Simulation summary

With PET-OMAD-S (machine-learned potential), we obtain for Ag2ZnSiSSe3 (Cm) (ordered Cm structure with 50% unlike-atom pairs) an energy relative to the Cm ordering with 67% unlike pairs of -18.12 meV atom⁻¹.
With MS0, we obtain for Cd3AlGa2Bi3Te3 (Cc) (remark: doubtful: it includes the strain energy of another functional's geometry) an energy relative to the Cm ordering with 67% unlike pairs of -0.874 meV atom⁻¹.
With PBEsol+U, we obtain for MgCu2SiSSe3 (P1) (P1 order with 67% unlike pairs) (remark: doubtful: it includes the strain energy of another functional's geometry) an energy relative to the Cm ordering with 67% unlike pairs of 11.56 meV atom⁻¹.
Calculations on Li2HgSiS3Se (P1) with PBEsol+D3(BJ) (remark: doubtful: it includes the strain energy of another functional's geometry) yield an energy relative to the Cm ordering with 67% unlike pairs of 4.019 meV atom⁻¹.
Calculations on Ag2CdSnSTe3 (Cc) with HISS+SOC (remark: doubtful: it includes the strain energy of another functional's geometry) yield an energy relative to the Cm ordering with 67% unlike pairs of 1.166 meV atom⁻¹.
Calculations on Cd2Zn3SeSTe3 (Cm) with TM (remark: doubtful: it includes the strain energy of another functional's geometry) yield an energy relative to the Cm ordering with 67% unlike pairs of -9.150 meV atom⁻¹.
With optPBE-vdW, we obtain for CuAg2NbS3Te (Cm) (ordered Cm structure with 50% unlike-atom pairs) (remark: doubtful: it includes the strain energy of another functional's geometry) an energy relative to the Cm ordering with 67% unlike pairs of 10.93 meV atom⁻¹.
With PBEsol, we obtain for CdZn2HgSe3Te (Cm) (ordered Cm structure with 50% unlike-atom pairs) an energy relative to the Cm ordering with 67% unlike pairs of 6.927 meV atom⁻¹.